{"compound": "CCHC(C)CHCHCC adsorbed on Ru(0001) precovered with 2.0 CN per nm²", "system": "1.02 nm² cell", "method": "rev-vdW-DF2", "net atoms-in-molecules (AIM) charge of the adsorbate [e]": -1.44, "ΔΦ_ads [eV]": -0.75, "largest harmonic frequency of the adsorbed species [1/cm]": 3100}